At the RPBE on r2SCAN geometries level, In on the Ni site (In_Ni) in Ni2Al3 [#164] (remark: not checked against measurements) shows a solution energy of In relative to bulk In and bulk Ni of 2.89 eV.
At the rev-vdW-DF2//r2SCAN+rVV10 level, the etch reaction CrF3(s) + 3 Hacac(g) → Cr(acac)3(g) + 3 HF(g) of bulk CrF3 [R-3c] (remark: only r2SCAN+rVV10 has a lab check's verdict) shows an overall ΔE per removed atom of 0.81 eV.
At the HSE level, C on the B site neighboring C on the N site (C_B–C_N) in c-boron nitride (charge +1, spin 1/2, about Cs symmetry, nucleus: N with 4 B at 1.55 to 1.59 Å, 2.52 Å from the atom with the most spin, mean of 2 alike) shows a p-projected spin magnetization within the atom's PAW sphere of 0.045 electrons.
According to r2SCAN+rVV10, the band of the bend of CH bonded to two C, Pt and Ru (the 7th highest in wavenumber of 8 such; 2 modes per cell) at the reacting site after the step Pt(MeCp)Me3 → C9H15Pt* + H* (Pt(MeCp)Me3 dissociates at a C-H bond of the ring's methyl) on bare Ru(0001) (1.0 nm² cell) (remark: not checked against measurements; the product may have lower forms) has an integrated IR absorption intensity per cell, polarised along the surface normal of 3.0 km/mol.